[DFT-r2SCAN] BaNiZrS3(001) surface (space group Cmcm), outermost layer half a plane of BaNiS, subsurface S: isotropic surface stress f (tensile positive) = 0.1 N/m
[DFT-r2SCAN] TbN (space group Fm-3m), (210) surface, ending in TbN over TbN (remark: 4f levels left out): isotropic surface stress f (tensile positive) = 0.5 N/m
[DFT-r2SCAN] CaNbO4(001) surface (space group P-1), outermost layer 2 O, subsurface Ca: isotropic surface stress f (tensile positive) = 0.2 N/m
[DFT-r2SCAN] MgCu2-type ScNi2(100) surface, outermost layer half a plane of Ni, subsurface Sc: isotropic surface stress f (tensile positive) = 2.0 N/m
[r²SCAN+rVV10] Nd2TeS2(01-11) surface (space group P-3m1), outermost layer S, subsurface Nd (remark: 4f levels left out): isotropic surface stress f (tensile positive) = 1.5 N/m
[DFT-r2SCAN] Ba2IrCuAl4 (space group Amm2), (100) surface, ending in half a plane of BaCu over Al: isotropic surface stress f (tensile positive) = -0.2 N/m
[r²SCAN+rVV10] Sb2TeSe2 (space group R-3m), (01-15) surface, ending in Se over Sb2Te: isotropic surface stress f (tensile positive) = 0.0 N/m
[DFT-r2SCAN] PtAs2 (space group Pa-3), (111) surface, ending in 3 As over As: isotropic surface stress f (tensile positive) = 1.3 N/m
[DFT-r2SCAN] ThP7 (space group P212121), (001) surface, ending in half a plane of P over 2 P: isotropic surface stress f (tensile positive) = 1.1 N/m
[DFT-r2SCAN] YTi2Al4(101) surface (space group I4/mmm), outermost layer 2 Al, subsurface Ti: isotropic surface stress f (tensile positive) = 0.6 N/m
[DFT-r2SCAN] Nd2AuP2O(40-3) surface (space group C2/m), outermost layer P, subsurface O: isotropic surface stress f (tensile positive) = 1.1 N/m
[DFT-r2SCAN] PdPt3Cu2(10-10) surface (space group P-3m1), outermost layer Pt (out of PtCu), subsurface Cu (out of PtCu) and PdPt: isotropic surface stress f (tensile positive) = 2.4 N/m
[DFT-r2SCAN] ScSn3(110) surface (space group Cmcm), outermost layer Sn, subsurface Sn, Sn and Sc: isotropic surface stress f (tensile positive) = 0.9 N/m
[DFT-r2SCAN] Cr5B3(001) surface (space group I4/mcm), outermost layer half a plane of B, subsurface 2 Cr: isotropic surface stress f (tensile positive) = 0.3 N/m
[DFT-r2SCAN] orthorhombic Ti3Sn(010) surface, outermost layer Sn, subsurface Ti: isotropic surface stress f (tensile positive) = 1.1 N/m
[DFT-r2SCAN] SrSiS3 (space group C2/m), (001) surface, ending in SrS3 over 2 Si: isotropic surface stress f (tensile positive) = 0.3 N/m
[DFT-r2SCAN] Nb3AsTe3(10-10) surface (space group P6_3/m), outermost layer Te, subsurface Nb: isotropic surface stress f (tensile positive) = 0.2 N/m
[r²SCAN+rVV10] Rb4P21I(001) surface (space group Cmcm), outermost layer half a plane of Rb, subsurface 2 P: isotropic surface stress f (tensile positive) = -0.1 N/m
[DFT-r2SCAN] GeSi15(131) surface (space group P-1), outermost layer GeSi15, subsurface GeSi15: isotropic surface stress f (tensile positive) = 0.2 N/m
[DFT-r2SCAN] NpRh2Ge2(103) surface (space group I4/mmm), outermost layer Rh, subsurface Ge: isotropic surface stress f (tensile positive) = -0.6 N/m
[DFT-r2SCAN] SrLaGa4(10-10) surface (space group P6/mmm), outermost layer half a plane of SrLa, subsurface 2 Ga: isotropic surface stress f (tensile positive) = -0.1 N/m
[DFT-r2SCAN] BiO2 (space group Pnna), (010) surface, ending in half a plane of Bi over O: isotropic surface stress f (tensile positive) = -0.9 N/m
[DFT-r2SCAN] L12 ThIn3(110) surface, outermost layer half a plane of In, subsurface ThIn: isotropic surface stress f (tensile positive) = 0.9 N/m
[r²SCAN+rVV10] Ba3P2 (space group I-42d), (001) surface, ending in 2 Ba over 2 P: isotropic surface stress f (tensile positive) = 0.3 N/m
[DFT-r2SCAN] Y3HfAs4(201) surface (space group Cmmm), outermost layer Y3HfAs4, subsurface Y3HfAs4: isotropic surface stress f (tensile positive) = 1.6 N/m
[DFT-r2SCAN] Cu2GaAlSe4(001) surface (space group I-42m), outermost layer half a plane of Cu, subsurface 2 Se: isotropic surface stress f (tensile positive) = 0.0 N/m
[DFT-r2SCAN] ZrVSi(100) surface (space group P4/nmm), outermost layer ZrVSi, subsurface ZrVSi: isotropic surface stress f (tensile positive) = 1.8 N/m
[DFT-r2SCAN] Sc3Zr2Co2(100) surface (space group C2/m), outermost layer half a plane of Sc, subsurface Sc and Zr: isotropic surface stress f (tensile positive) = 1.1 N/m
[DFT-r2SCAN] Sc2MgGa2(110) surface (space group P4/mbm), outermost layer half a plane of Mg, subsurface Sc: isotropic surface stress f (tensile positive) = 0.6 N/m
[r²SCAN+rVV10] Y2SnTe4(100) surface (space group C2/m), outermost layer half a plane of Sn, subsurface Te: isotropic surface stress f (tensile positive) = 0.2 N/m
[DFT-r2SCAN] MgAg2In (space group Fm-3m), (100) surface, ending in half a plane of Ag over MgIn: isotropic surface stress f (tensile positive) = 0.6 N/m
[DFT-r2SCAN] NaTbP2S6 (space group P-1), (011) surface, ending in S over Na (remark: 4f levels left out): isotropic surface stress f (tensile positive) = 0.2 N/m